First-principles data

formula & space group & system & functional & remark & result \\
\hline
Al(N(CH3)2)3 on Al-terminated Al3Ti(110) & - & - & rev-vdW-DF2 & this method missed its lab check on binding energies & adsorption free energy in the harmonic approximation at 200 °C and 10 Pa -1.11 eV; adsorption free energy in the harmonic approximation at 300 °C and 10 Pa -0.79 eV; adsorption free energy in the harmonic approximation at 400 °C and 10 Pa -0.47 eV \\
N1 Ta2 & P-31m & copper diffusing interstitially & optB86b-vdW on r²SCAN geometries & not checked against measurements & migration barrier within the (001) plane 1.78 eV; E_m (3D) 3.17 eV; E_sol of Cu at the highest saddle point (μ_Cu = E_bulk) 5.99 eV \\